Compound & Space group & System & Functional & Remark & Result \\
\hline
a-InGaZnO4 model prepared by cooling at 270 K/ps & - & Zn atom (bonded to 4 O at 1.92 to 2.03 Å), undefected host, quenched structure no. 7 & r2SCAN & such values missed their lab check; a learned potential made the glass & quadrupole coupling C_Q of ⁶⁷Zn -24.0 MHz; field-gradient asymmetry η 0.64 \\
bilayer of GaSe-type In2SSe (Se-In-In-S from the bottom) on InSe midway between AbbA BaaB and AbbA CbbC stacking & - & sites labeled bottom to top, uppercase for anions and lowercase for cations, strained to the same lattice parameter & optB86b-vdW & not checked against measurements & electrostatic potential step (vacuum above minus below) -231.8 mV \\
(101) face of alpha-cristobalite SiO2 carrying 4.9 hydroxyls per square nanometre as single silanols & - & C atom (in a molecule with no bond to the surface; bonded to 2 H and 2 C) of intact adsorbed (2,4-dimethylpentadienyl)(ethylcyclopentadienyl)ruthenium, θ = 0.61 nm⁻² & PBEsol ΔSCF on r2SCAN+rVV10 geometries & not checked against measurements & core-level C 1s binding-energy shift (relative to C bonded to 2 H and 2 C in gaseous Ru(EtCp)(dmpd)) 0.00 eV \\
MgO (magnesium monoxide) & No. 225 & phosphorus interstitial defect, in the q = +3 charge state & r2SCAN & - & on-site force constant of P (softest direction) 37.1 eV/Å²; on-site force constant of P (intermediate direction) 37.1 eV/Å²; on-site force constant of P (stiffest direction) 50.7 eV/Å² \\
removal of one chlorine atom from an isolated ZnCl(NH2) molecule to leave Zn(NH2) & - & - & PBE0-D3(BJ)//ωB97X-D3(BJ) & not checked against measurements & bond dissociation energy at 0 K 4.53 eV \\
Si-Ge bond oxidation by CH3CO3H(aq) (SiGe under native oxide, cluster model Si(OSiH3)3-GeH3) & - & microsolvated by 3 additional H2O, c(etchant) = 1 mol/L, oxidation in multiple steps & ωB97M-V/SMD//B3LYP-D4 & this method missed its lab check; ωB97M-V's barriers for Ge and SiGe are far above those from measured etch rates & Gibbs energy barrier at 25 °C (largest rise from the reactants or any minimum reached first) 86.4 kJ/mol; log10 of the Eyring rate per bond in s⁻¹ (25 °C, 1 mol/L of etchant) -2.3; log10 of the second-order Eyring rate constant per bond in L mol⁻¹ s⁻¹ (25 °C, dilute limit) -2.3 \\
amorphous 4:2:3 indium-gallium-zinc oxide & - & O atom (bonded to 2 In and 2 Zn; 2.74 Å from the defect) at interstitial H (charge -1; as a hydroxyl; nearest metals In at 2.3 Å, In at 2.5 Å, Zn at 2.5 Å, In at 2.6 Å and In at 2.8 Å) & LAK on r2SCAN geometries & such values missed their lab check; a learned potential made the glass; metals trap two of the electrons, and in HSE06 such forms are almost never as stable as charge +1; the sign means little, as η is near 1 & quadrupole coupling C_Q of ¹⁷O -2.71 MHz \\
gas-phase dissociative ionization e⁻ + i-C3F7OCH3 → CF3CF(O)CF3 + CH3⁺ + 2 e⁻ & - & parent molecule: heptafluoroisopropyl methyl ether & ωB97M-V//ωB97X-D3(BJ) & - & thermochemical threshold energy at 0 K 13.44 eV \\
sapphire (aluminium oxide) & - & ruthenium interstitial defect, global-minimum configuration found for each charge state & HSE06 & the supercell may bias an open shell's anisotropy; not checked against measurements & change in formation energy at a hydrostatic volume change of -1.5% (charge +1, Fermi level at the valence band top) 396 meV; change in formation energy at a hydrostatic volume change of +1.5% (charge +1, Fermi level at the valence band top) -384 meV; change in formation energy at -2% biaxial strain in the (001) plane (charge +1, Fermi level at the valence band top) 734 meV; change in formation energy at +2% biaxial strain in the (001) plane (charge +1, Fermi level at the valence band top) -532 meV; change in formation energy at -1% strain under uniaxial stress along [100] in the most favourable orientation (charge +1, Fermi level at the valence band top) 113 meV; change in formation energy at +1% strain under uniaxial stress along [100] in the most favourable orientation (charge +1, Fermi level at the valence band top) -117 meV \\
amorphous Si3N4 with 4.3 NH2 and 4.3 NH per nm² & - & reaction [C6H5S]* + HfCl4 → Cl* + [C6H5S]HfCl3 at a full inhibitor layer of benzenethiol (bound by PhSH + NH2* → C6H5S* + NH3; 3.4 per nm²), less one molecule per cell,, 1.16 nm² cell & rev-vdW-DF2//r2SCAN+rVV10 & not checked against measurements; an unconfirmed saddle; its edge-sharing tetrahedra may be unusually reactive; one patch of a glass that a learned potential made; the slab has a lower form & transition-state energy (relative to the separated reactants) 0.63 eV; activation barrier (from the adsorbed state) 1.77 eV \\
Al(110) + 17.8 O/nm² (adsorbed on the bare surface) & - & reaction 1/2 O2(g) → O(surface), lateral cell area of 0.90 nm² & RPBE//r2SCAN+rVV10 & r2SCAN+rVV10 missed its lab check; a rebuilt layer, which a real surface needn't reach & mean reaction energy (from zero up to this coverage) -4.32 eV; mean reaction energy (from 13.3 per nm² up to this coverage) -4.53 eV \\
CCHCHCCHO* on Rh(211) & - & - & rev-vdW-DF2 & - & net Bader charge on the adsorbate -0.88 e; work function change on adsorption (one adsorbate per 1.07 nm²) -0.40 eV; highest harmonic wavenumber of the adsorbate 3030 cm-1 \\
Si0.5Ge0.5(100), with OH on each dimer's Si and H on its Ge, on alternate sides of the row, after replacing 3.3 OH per nm² by Cl & - & reaction OH(surface) + HCl(g) → Cl(surface) + H2O(g), 1.23 nm² cell & HSE06//r2SCAN+rVV10 & r2SCAN+rVV10 missed its lab check on metals; one random arrangement of the alloy & mean reaction energy (from zero up to this coverage) -0.23 eV; mean reaction energy (from 2.4 per nm² up to this coverage) -0.21 eV \\
SiH2Cl(ads) → SiH2(ads) + Cl(ads) on HfSi(210) (Si termination, b < c < a setting) & - & - & harmonic transition-state theory on rev-vdW-DF2 & this method missed its lab check on barriers & log10 of the forward rate constant in s⁻¹ (200 °C) 12.5; log10 of the forward rate constant in s⁻¹ (300 °C) 12.6; log10 of the forward rate constant in s⁻¹ (400 °C) 12.6; log10 of the backward rate constant in s⁻¹ (300 °C, per site at unit coverages) 8.7 \\
titanium-doped β-Ga2O3 (C2/m) at a doping level of 9.5×10²⁰ cm⁻³ (2.5% of the gallium sites) & - & neutral impurity under periodic boundary conditions, site surrounded by 6 O, cell held at the undoped r2SCAN lattice, without spin-orbit coupling & LAK on r2SCAN geometries & the same calculation in HSE06 missed its lab check; dopant states pin the Fermi level, so the carrier count is an estimate & Fermi level above the valence band edge 3.448 eV; rise of the absorption edge 0.204 eV \\
amorphous In-Ga-Zn oxide (In:Ga:Zn = 2:1:1) & - & O atom (neighbours Ga at 1.94 Å (which has 5 O), Zn at 2.04 Å (4 O), Zn at 2.13 Å (4 O), In at 2.16 Å (4 O); 2.65 Å from the defect) at an O vacancy (charge 0; the missing O was bonded to 3 In and 1 Zn; nearest metals In at 1.8 Å, In at 2.0 Å, Zn at 2.1 Å, In at 2.6 Å and Ga at 3.3 Å) & HSE06 on r2SCAN geometries & such values missed their lab check; a learned potential made the glass & quadrupole coupling C_Q of ¹⁷O 2.50 MHz; field-gradient asymmetry η 0.36 \\